- alpha-quartz GeO2, aluminum atom occupying a germanium lattice site, charge 0, spin 1/2, about C1 symmetry, nucleus: Ge with 4 O at 1.73 to 1.75 Å, 3.71 Å from the atom with the most spin: r2SCAN on HSE06 geometries (remark: HSE06, which gave the structure, may spread the hole too far) quadrupole coupling eQVzz/h of ⁷³Ge -12.8 MHz, net spin on the atom (in its Voronoi cell) 0.000 electrons